## amorphous In-Ga-Zn oxide (In:Ga:Zn = 1:1:4), Zn atom (bonded to 4 O and 1 H; to 5 O without the defect; 1.77 Å from the defect) at an O vacancy holding one H (charge -1; as H on metal; the missing O was bonded to 4 Zn; nearest metals Zn at 1.9 Å, Zn at 2.1 Å, Zn at 2.1 Å, Zn at 2.8 Å and Zn at 3.0 Å)
r2SCAN results
remark: such values missed their lab check; a learned potential made the glass; it may ionize in a larger cell; metals trap two of the electrons, and in HSE06 such forms are almost never as stable as charge +1
C_Q(⁶⁷Zn): -13.7 MHz
EFG asymmetry parameter η: 0.30

## InGaZnO4 (amorphous), Zn atom (bonded to 4 O; 3.89 Å from the defect) at an O vacancy holding one H (charge -1; as H on metal; the missing O was bonded to 1 Ga and 3 Zn; nearest metals Zn at 1.8 Å, Zn at 1.9 Å, Zn at 2.0 Å, Ga at 3.0 Å and In at 3.3 Å)
LAK on r2SCAN geometries results
remark: such values missed their lab check; a learned potential made the glass; it may ionize in a larger cell; metals trap two of the electrons, and in HSE06 such forms are almost never as stable as charge +1; the sign means little, as η is near 1
C_Q(⁶⁷Zn): 12.0 MHz